Calculated properties

r2SCAN ΔSCF run on elemental silicon, pair made of substitutional gallium and substitutional bismuth, charge 0, atom: Bi with 3 Si at 2.61 Å and 1 Ga at 2.67 Å, part of the defect (remark: such values missed their lab check, which had only other elements; one k-point can split like atoms by about 0.3 eV; the frozen core may make Bi's shifts too large) finished: Bi 4f BE shift referenced to the bismuth-on-silicon defect with charge +1 = -0.61 eV, initial-state term of ΔEB(Bi 4f) (reference: Bi on the Si site, defect charge +1) = -0.62 eV, final-state component of the Bi 4f CLS (vs. Bi_Si with q = +1) = 0.01 eV